compound  space group  case  theory  result
K4IrO4  #87  neutral vacant O site, 36-atom simulation cell, with respect to the elemental phases  PBEsol  ΔE_f 3.6 eV
Zr2AlN3  I4/mmm  -  PBEsol  cell volume per atom 11 Å^3/atom